DFT results

HSE06@PBE gives AlInN2 (110) in P4/mmm (4.4 Å thick film) an ionization potential of 4.5 eV.
PBE+D3(BJ) predicts that a sheet of InGaS2 in R3m (4 layers) (remark: doubtful) has an ionization potential of 6.2 eV.
MACE-MPA-0+D3(BJ) (machine-learned potential) gives Sc replacing In (Sc_In) in 3R-CuInO2 (1 of 7 replaced) a substitution energy of -4.7 eV.
MACE-MPA-0 (machine-learned potential) gives TiBiRu2O6 in R3 a B0 of 186 GPa.
rigid-ion Morse (force field) predicts that MgZnSiO4 in Imma has an atomic volume of 10 A^3/atom.
r²SCAN gives VMoN2 in P3m1 a mean density of states in a window of roughly ±0.4 eV centred on EF of 0.377 states/eV per atom.
HSE06@PBE predicts that an ultrathin sheet of PbBr2 in P3m1 (4 layers thick) (remark: doubtful) has an electron affinity (EA) of 4.0 eV.
RPBE gives In4Te3S in Pm (remark: doubtful: the gap is so narrow that the bands may be inverted) a harmonic mean of the directional hole effective masses of 0.205 m_e.